Computed values

When a chlorine-for-tellurium substitution (ClTe) in hexagonal Sc$_3$Sb$_2$Te in P6$_3$/mmc, no. 194 (1 in 6) is calculated with r2SCAN, the lattice parameter along the a axis is 4.159 Å, the unit cell dimension c is 20.34 Å, the ⟨d⟩ from the doped site to its 6 NNs is 3.057 Å and the relative change in mean atomic volume is -0.548 %.

We ran r²SCAN+SOC on PbCd3S4 in Cm (remark: doubtful: it includes the strain energy of another functional's geometry) and found that its formation energy from the elements is -0.68 eV atom⁻¹.